Q: What does B3LYP-D4/C-PCM with no outer waters give for the aqueous [Rh(C₂H₃N₃)(H₂O)₅]³⁺ ion (octahedral, singlet, ligand bound by 1 ring N, protonated at ring N; ligand, in any protonation state: 1,2,4-triazole)?
A: The rhodium–ring nitrogen bond length is 1.992 Å, the r_min(Rh–O_water) is 2.040 Å and the length of the longest rhodium–water bond is 2.085 Å.